DFT results

Ti2CuB3 (Cmcm) by r²SCAN -> density 5.50 g/cm³, energy above competing phases 1 meV/atom, cohesive energy 6.17 eV/atom, states at Fermi level 0.22 per eV per atom
MgNiO2 (R-3m) by r²SCAN -> density 5.21 g/cm³, energy above competing phases 22 meV/atom, cohesive energy 5.08 eV/atom